First-principles data

Formula & Space group & Case & Functional & Valence band maximum below the vacuum level [eV] \\
\hline
CaZrTeO6 & P-31c & (10-12) surface, ending in O over O, O and O, from the bulk band edges & HSE & 8.50 \\
distrontium cerium oxide & Pbam & (010) face, terminated by O over Sr, from the bulk band edges & r²SCAN & 4.25 \\
Mg1 Mn2 Se3 & Immm & (101) face, terminated by MnSe over MgSe, from the bulk band edges & HSE & 5.31 \\
Al1 La3 S7 Zn1 & P6$_{3}$ & (11$\bar{2}$0) face, terminated by La over S, from the bulk band edges & r²SCAN & 4.49 \\
CrTiWO6 & P42nm & (100) surface, ending in 3 O over CrTiW, from the bulk band edges & r2SCAN+U & 6.40 \\
Be1 Se2 Zn1 & Pna2$_{1}$ & (110) face, terminated by BeSe over BeSe, from the bulk band edges & r²SCAN & 6.09 \\
Ba2 Mg2 P3 & C2/m & (001) face, terminated by P over Mg and Ba, from the bulk band edges & HSE & 4.73 \\
ordered GaSb$_{0.25}$As$_{0.75}$ & P$\bar{4}$3m & (100) face, terminated by a half layer of SbAs over 2 Ga, from the bulk band edges & HSE & 5.16 \\